DFT results

- rhombohedral perovskite BiAlO3: hybrid DFT (HSE06) calculated VBM–CBM gap 4.09 eV
- In2 S3 (R-3m), atomically thin sheet, number of layers: 3: PBE+D3(BJ) VBM depth below vacuum 6.61 eV
- O3 Ru1 Sr1 (Cmcm), V(O)× defect (5-fold site), 30 atoms/cell: DFT (PBEsol) DOS within ~0.4 eV of EF 0.619 states/eV per atom
- Hf1 S1 Se3 Sn2 Te2, atomically thin sheet: DFT (PBE) (remark: doubtful) workfunction 5.13 eV
- perovskite KMgF3 (Pm-3m), Hg(K) defect, 1 out of 7: DFT (LDA) M_tot per cell 1 μ_B, maximum spin magnetic moment on a single atom 0.778 μ_B
- Ge1 In2 O7 Si1 (Cm), Sb(Ge) defect, 1 out of 4: DFT (PBEsol) lattice parameter a 6.590 angstrom, unit-cell edge length b 8.839 angstrom, c-axis lattice parameter 4.912 angstrom, mean distance between the dopant and its 4 nearest neighbours 1.926 angstrom, ΔV/V (per-atom volumes) 2.384 %
- ZrTiSn2Se8 (P2/m), sheet, 2 layers: WC+SOC DOS within ~0.2 eV of EF 0.248 states/eV per atom
- In5AlP4As2 (P3m1), Si substituting for As (next to 4 In), 1 in 8: DFT (PBEsol) (remark: doubtful: the moment doesn't fit the electron count, so bands are partly filled on this k-mesh) M_tot per cell 0.556 μ_B, maximum spin magnetic moment on a single atom 0.069 μ_B
- CaPbZr2O6 (Pmm2): DFT (PBEsol) (remark: doubtful) mass density 6.146 g/cm³, c-axis lattice parameter 4.289 angstrom
- Nb1 Si4 W1(100) surface (Cmmm), film 4.6 angstroms in thickness: vdW-DF-cx workfunction 4.21 eV
- B2 TiZn(110) surface, film 13.2 angstroms in thickness: DFT (PBEsol) workfunction 4.63 eV
- rock-salt LiCl(001) surface (Fm-3m), film 7.6 angstroms in thickness: HSEsol electron affinity χ 1.01 eV
- Mn1 S2 Zn1 (Cm), Zn(i)× defect, 32 atoms per supercell, pure elements as reference: MACE-MPA-0 (machine-learned potential) ΔEf 0.72 eV
- α-Na3PS4: DFT (PBE) harmonic mean of the directional hole effective masses 1.065 m₀
- Ag1 Cl2 Na1 (P2/m), V(Ag)× defect (site 2 of 2), 24 atoms per supercell, pure elements as reference: DFT (PBE) ΔEf 0.75 eV
- hexagonal Na3Sb (P63/mmc): GLLB-SC calculated largest eigenvalue gap in the neighborhood of the Fermi level 1.881 eV, calculated occupied-unoccupied gap 1.881 eV [observed: band gap 1.1 eV (hexagonal, Na3As type, n-type)]